First-principles data

At the HISS+SOC level, Ta₂ReS₅Se [Cm] shows a computed band gap of 0.00 eV. According to HISS, the (110) B2 CaPd surface (d_slab = 9.8 Å) has a computed band gap of 0.00 eV. According to HSE, the (100) ZrTa₂Si₂ surface [P4/mbm] (d_slab = 10.3 Å) has a computed band gap of 0.00 eV. According to HISS, the (100) surface of MgTl2SiTe4 [I-42m] (12.5 Å film) has a computed band gap of 1.48 eV.